Calculated properties

- one Fe atom on free-standing monolayer 1H-MoSe2 with a vacancy of one Mo and three of its Se neighbours (cut from the upper face): r2SCAN+rVV10 (remark: this method missed its lab check) −ΔE_ads at the most stable site, relative to the free atom 5.13 eV, energy at the top of the pass-through barrier, relative to the atom far from the sheet -4.90 eV, formation energy at the most stable site, referenced to bulk Fe -0.24 eV, energy relative to bulk Fe at the transition state for passing through -0.02 eV, energy of the most strongly bound site measured from the adatom state on the pristine sheet -3.46 eV, ETS for penetration vs. adatom on the pristine sheet -3.23 eV
- solid Ni2(C8H20O4Sb)4, molecular crystal, space group P-1, 1 formula unit per primitive cell: rev-vdW-DF2 mass per unit volume 1.829 g/cm^3
- amorphous indium-zinc oxide (5:1 In:Zn), O atom (neighbours Zn at 2.03 Å (which has 4 O), In at 2.15 Å (5 O), In at 2.28 Å (5 O), In at 2.32 Å (5 O); 2.6 Å from the defect) at an O vacancy (charge +2; the missing O was bonded to 4 In and 1 Zn; nearest metals Zn at 2.2 Å, In at 2.5 Å, In at 2.6 Å, In at 2.7 Å and In at 2.8 Å): LAK with a full core hole on r2SCAN geometries (remark: such values missed their lab check; a learned potential made the glass) O K-edge NEXAFS onset shift referenced to the same atom without the defect -0.21 eV, O K-edge absorption centroid shift relative to the same atom without the defect 0.04 eV
- amorphous SiO2 with a surface OH concentration of 4.1 × 10¹⁴ cm⁻², etch step (*O)2SiF2 + HF(g) + iPrOH(g) → (*O)SiF3 + *OH + CH3(CH(CH3)(OH))(g) (HF breaking the Si-O back bond, with iPrOH as the proton's relay; once the site has reacted with 1 HF), Si site, starting coordination 2 F (1.57, 1.58 Å) + 2 O (1.60, 1.61 Å), rupture of the 1.61 Å bond, lateral cell area 1.45 nm²: rev-vdW-DF2//r2SCAN+rVV10 (remark: not checked against measurements; one patch of a glass that a learned potential made; one site of one small amorphous model; the surface is metastable, as it has a lower form) simultaneous adsorption energy of both reactant molecules (below zero when bound) -1.65 eV